GGA-PBEsol run on Pt-Cd compound PtCd5 (space group Cmmm) finished: incompressibility = 93 GPa
PET-OMAD-S (machine-learned potential) run on ordered Cd0.5Hg0.5S0.5Te0.5 (space group Pmm2) finished: incompressibility = 48 GPa